Calculated properties

Compound	Space group	System	Theory	Remark	Result
amorphous In-Ga-Zn-O (In:Ga:Zn = 2:1:3)	-	O atom (neighbours Zn at 1.95 Å (which has 4 O), Zn at 2.02 Å (4 O), In at 2.14 Å (5 O), In at 2.35 Å (5 O)), pristine, quenched model 2, 1 eV broadening, energies calibrated against the measured ZnO peak	LAK with a full core hole on r²SCAN geometries	not checked against measurements; a learned potential made the glass	peak absorption cross section at the oxygen K edge (1st peak out of 2) 1.19 Mb; cross section at the 2nd of 2 maxima in the O K-edge NEXAFS 0.51 Mb
reaction of the F⁻ anion with AlCl2(H2O)–OAl(OH)2(H2O) (model compound for Al2O3) that cleaves the Al–O linkage in water	-	pathway with the entering group first bound to the metal, at 1 M etchant with 3 more explicit waters	ωB97M-V/SMD//B3LYP-D4	this method missed its lab check; the metal has fewer neighbors than in many solids, so may react far more easily than its film; the metal may hold too few waters; ωB97M-V's barriers on metals are below measured ones; forms with a further bridge, which can be much lower, were left out	gas-phase electronic term ΔE‡_gas of the Gibbs energy of activation at 25 °C 17.7 kJ/mol; implicit-solvent correction to the activation free energy at 25 °C 34.3 kJ/mol; ZPE contribution to ΔG‡ at 25 °C -3.3 kJ/mol; thermal enthalpy correction to ΔG‡ (excluding ZPE) at 25 °C -0.9 kJ/mol; activation entropy term −TΔS‡ at 25 °C 1.0 kJ/mol
lead zirconium titanium oxide (Pb2ZrTiO6)	R3m	Pd_Pb, site 3a, first coordination shell 9 × O, average site–O distance 2.77 Å	HSE06 hybrid DFT	a lower state may be missing; less sure for a partly filled d or f shell; the host's gap is unsure	(0/−) level relative to the valence band maximum 2.39 eV; (0/−) level's depth below the conduction band minimum 1.53 eV; (−/2−) level relative to the valence band maximum 2.85 eV; (−/2−) level's depth below the conduction band minimum 1.07 eV
(101)-oriented α-cristobalite SiO2 with a single-silanol surface concentration of 4.9 × 10¹⁴ cm⁻²	-	surface O atom (bonded to H and Si, and to Sr of the adsorbate; 0.1 Å above the adsorbate-free surface's top heavy atom; one of 2 alike) beside intact adsorbed SrCp2, surface concentration Γ = 0.61 nm⁻²	r²SCAN ΔSCF on r²SCAN+rVV10 geometries	its lab check passed, but had no case like this	O 1s binding energy (referenced to the vacuum level of the adsorbate-free surface, calibrated to one measured line) 538.67 eV; O 1s relative binding energy (substrate line set to zero) 0.70 eV; O 1s core-level shift excluding final-state screening, relative to the same line of the substrate 0.33 eV; final-state component of the O 1s CLS (referenced to the substrate line) 0.37 eV
amorphous Ga-Zn-O with Ga:Zn = 1:5	-	O atom (bonded to 4 Zn; 2.88 Å from the defect) at interstitial H (charge -1; as H on metal; nearest metals Zn at 1.6 Å, Zn at 1.7 Å, Ga at 3.3 Å, Zn at 3.4 Å and Zn at 3.5 Å)	r2SCAN meta-GGA	such values missed their lab check; a learned potential made the glass; usually not the lowest form at this charge; includes a lasting rearrangement of the glass	NQCC C_Q for ¹⁷O 2.28 MHz; quadrupole asymmetry parameter η 0.43
beta-Ga2O3	-	S_O-N_O complex, charge -1, on the O site with 4 Ga at 1.87 to 2.07 Å and the O site with 3 Ga at 1.84 to 1.94 Å, atom: N with 4 Ga at 1.85 to 1.99 Å, part of the defect	HSE06 ΔSCF on r²SCAN geometries	such values missed their lab check	N 1s binding energy minus that of nitrogen substituting for oxygen in charge state -1 0.04 eV
corundum (Al2O3)	-	H_i-Si_Al complex, net spin moment: 0 μB for charge +2, 1 μB for charge +1	HSE06 hybrid DFT	it has rearranged away from the named sites; one charge is never the lowest (negative U); the pair isn't bound at some charges; one vibration describes it poorly; from an extrapolated curve; such values missed their lab check	electron–phonon coupling strength (Huang–Rhys factor) in charge state +1, from the geometry of charge state +2 56
Si(110)/SiO2/HfO2 stack	-	Hf atom (bonded to 5 O at 1.98 to 2.15 Å; 2.0 Å from the defect's centre; 0.2 Å into the amorphous SiO2 from the SiO2/HfO2 interface nearest the channel's upper face) at an O vacancy (charge 0; 1.5 Å into the amorphous HfO2 from the SiO2/HfO2 interface nearest the channel's upper face) in a stack	r²SCAN ΔSCF on HSE06 geometries	atoms' shifts narrowly missed their lab check; one small model of the interface; a final state kept from drawing electrons into an empty level; the frozen core made Hf's shifts 21% too large in test molecules; includes this model's interface dipole	hafnium 4f binding energy minus its average over the interior of the amorphous HfO2 lacking the defect -0.01 eV
amorphous In-Ga-Zn oxide (In:Ga:Zn = 3:1:1)	-	O atom (bonded to 3 In at 2.06 to 2.08 Å), defect-free, quenched sample 5	LAK on r²SCAN geometries	such values missed their lab check; a learned potential made the glass	NQCC C_Q for ¹⁷O 2.81 MHz
3C-SiC	F-43m	interstitial Si, net spin 0 μB at charge +4 and 1 μB at charge +3	HSE06 hybrid DFT	depends on the cell's size	mass-weighted displacement ΔQ between charge states +4 and +3 0.32 amu^½ Å; maximum ionic displacement between the +4 and +3 charge states 0.02 Å
wurtzite InN	-	Mo_In, q = +3, defect density 1×10²⁰ cm⁻³, without phonon-carrier scattering, orientational average	r²SCAN + T-matrix and Boltzmann transport	this method missed its lab check on dopants that give free carriers; the defect's scattering is probably a little low; the change in the bonds probably reaches beyond the atoms calculated	lattice thermal conductivity κ_L at 300 K for a boundary mean free path of 20 nm 8.61 W/mK; lattice thermal conductivity κ_L at 300 K for a boundary mean free path of 100 nm 17.3 W/mK; lattice thermal conductivity κ_L at 300 K for a boundary mean free path of 1000 nm 32.2 W/mK
bare RuAl(110)	-	C atom (bonded to H and 2 C, and to Ru of the surface; one of 3 alike) of intact adsorbed CoCp2, coverage 1.00 per nm²	r²SCAN on r²SCAN+rVV10 geometries	partly dissociated, with a bond stretched by over 18%; may be in another magnetic state; at best metastable, as a reacted form is lower	atoms-in-molecules (AIM) charge on C in the ground state -0.11 e; Bader charge on C in the core-hole state, including the charge of the hole -1.16 e; increase in the adsorbate's Bader electron population with the core hole (an overestimate of the charge transfer) 0.91; peak-to-peak variation of the initial-state carbon 1s shift among like atoms 0.27 eV
gaseous AlMe(SMe)	-	name: (methanethiolato)(methyl)aluminium	G0W0@ωB97X-D3(BJ)//ωB97X-D3(BJ)	not checked against measurements	BE of occupied level 7 (levels counted from the highest, degeneracies grouped) 13.1 eV; BE of occupied level 8 (levels counted from the highest, degeneracies grouped) 13.4 eV; BE of occupied level 9 (levels counted from the highest, degeneracies grouped) 14.1 eV; BE of occupied level 10 (levels counted from the highest, degeneracies grouped) 15.0 eV; BE of occupied level 11 (levels counted from the highest, degeneracies grouped) 15.1 eV; BE of occupied level 12 (levels counted from the highest, degeneracies grouped) 20.1 eV
[Ga(C2H4NO2)3]⁰(aq)	-	octahedral, singlet, ligand bound by 3 amine N and 3 carboxyl O; ligand, in any protonation state: glycinate	ωB97M-V/SMD//B3LYP-D4 with no outer waters	-	energy of the highest occupied molecular orbital -10.138 eV; LUMO energy level (E_LUMO, potentially a diffuse state) 0.660 eV; solvation energy ΔE_solv in implicit solvent -250.1 kJ/mol; total dipole moment 13.93 D
gaseous Ni((CH3)3CNH)Cp	-	-	r²SCAN-D4//ωB97X-D3(BJ)	the singlet is spin-contaminated, so the true gap may be twice this	singlet–triplet energy difference (singlet minus triplet) 25.9 kJ/mol
wurtzite AlN	-	Cr_Al, charge -2, spin 5/2, about C3v symmetry, nucleus: Al with 4 N at 1.88 to 1.89 Å, 5.1 Å from the atom with the most spin	HSE06 hybrid DFT	the isotropic part lacks core polarization	principal ²⁷Al hyperfine coupling of smallest magnitude 2.29 MHz; ²⁷Al principal hyperfine constant A_ii (middle in magnitude) 2.29 MHz; largest-magnitude principal component of A(²⁷Al) 3.09 MHz